Calculated properties

gamma′-AlPt₃
functional: DFT (PBE)
magnetization M: 0.00 μB per atom

ordered Ba₀.₅Sr₀.₅TiO₃ (space group No. 107)
functional: DFT (r2SCAN)
formation enthalpy: -3.42 eV/atom

IrSi₂ (space group No. 123)
functional: DFT (r2SCAN)
formation enthalpy: -0.15 eV/atom

IrPa₃ (space group No. 221)
functional: DFT (PBE)
ρ_calc: 16.28 g/cm3
decomposition energy (negative if stable): 390 meV atom⁻¹
atomisation energy per atom: 7.10 eV/atom
DOS(EF): 2.60 per eV per atom

Cu₂MnMgAs₂ (space group No. 99)
functional: DFT (r2SCAN)
ρ_calc: 6.20 g/cm3
decomposition energy (negative if stable): 55 meV atom⁻¹
atomisation energy per atom: 3.40 eV/atom
DOS(EF): 0.02 per eV per atom

OsFe₃Ti₂Si₂ (space group No. 160)
functional: DFT (r2SCAN)
magnetization M: 0.00 μB per atom

(0001)-oriented MgSO₃ surface (space group No. 148)
functional: r2SCAN+rVV10
ionisation potential from a semi-local functional: 6.43 eV
semilocal EA: 1.41 eV

HgSb₂O₆ (space group No. 162)
functional: hybrid DFT (HSE06)
computed minimum direct energy gap: 2.67 eV

Dy₂Ba₃O₅Cl₂ (space group No. 139)
functional: DFT (r2SCAN)
average volume per atom: 20.3 Å3/atom

(110)-oriented Hg₄Pt surface (space group No. 229)
functional: DFT (PBE)
electron work function: 4.01 eV

AcAlGe (space group Imma), (001) surface
functional: DFT (r2SCAN)
surface energy σ: 0.99 J/m2

magnesium defect in Al₁₆Ga₂₀N₃₆
functional: HSE06 with charge correction, and PBE+U band edges corrected to HSE06
defect energy level relative to the valence band maximum: 0.4775 eV

H₂N–Si–CH₂–Si(O)(O)–NH₂ dimer configuration (strain = −1%)
functional: DFT (PBE)
E_strain + E_steric: 1.04 eV per dimer
IP: 3.84 eV

doped In₄AsP₃ layer (d = 0.5 µm, N = 1·10¹⁵ cm⁻³)
functional: DFT (PBEsol)
energy relative to the constituent binaries: 4.5 meV atom⁻¹

Cd₄SiTe₆ (space group No. 9)
functional: r2SCAN+rVV10
formation enthalpy: -0.39 eV/atom

LiLa2HO3 (space group Immm)
functional: DFT (r2SCAN)
magnetization M: 0.00 μB per atom

BP doped to 10^19.2 cm⁻³ with beryllium, grown at 1100 °C in 10^−2 bar of hydrogen with the anion chemical potential a fraction 0.5 of the way from the anion-poor to the anion-rich limit, and subsequently annealed at 925 °C
functional: VASP (PBEsol with hybrid band edges)
log₁₀ of the valence-band hole concentration in cm⁻³: 19.10
acceptor ionization energy EA: 0.0792 eV
base-10 logarithm of the equilibrium solubility in cm⁻³: 18.90
chemical potential excess over saturation: 0.172 eV

CaHg2F6 (space group Immm)
functional: r2SCAN+rVV10
formation enthalpy: -2.54 eV/atom

Rh/Ru(0001), 200 °C, 100 Pa
functional: our DFT code (PBE)
remark: counted from water less hydrogen
energy of oxygen in the adsorbed state: 0.69 eV

GaSb:Zn (N_Zn = 10^20.21 cm⁻³, T_growth = 700 °C, anion share = 0.6)
functional: VASP (PBEsol)
log₁₀ of the valence-band hole concentration in cm⁻³: 20.21
acceptor ionization energy EA: 0.0105 eV
common logarithm of the compensating charge per cubic centimetre: 15.8
chemical potential excess over saturation: -0.382 eV

CsCu3S2 (space group P-3m1)
functional: r2SCAN+rVV10
ρ_calc: 4.09 g/cm3
decomposition energy (negative if stable): 15 meV atom⁻¹
atomisation energy per atom: 3.81 eV/atom

Al₄Ba (space group No. 139), compare: mixture
functional: LDA against the same mixture
ΔE_LDA vs. competing-phase mixture: -101 meV atom⁻¹

GaNiY₂ (space group No. 38)
functional: DFT (r2SCAN)
ρ_calc: 5.78 g/cm3
decomposition energy (negative if stable): 55 meV atom⁻¹
atomisation energy per atom: 4.45 eV/atom
DOS(EF): 0.76 per eV per atom

ThLi₂N₂ (space group No. 164)
functional: DFT (r2SCAN)
rigidity modulus: 65 GPa
E: 165 GPa